Calculated properties

Compound, Symmetry, Functional, Remark, HfZrO₄–HfTiO₄ mixing energy (I41/a endmembers as reference) [meV/atom]
ordered Hf₀.₅Zr₀.₂₅Ti₀.₂₅O₂, I-4, LAK, doubtful: it includes the strain energy of another functional's geometry, -1.887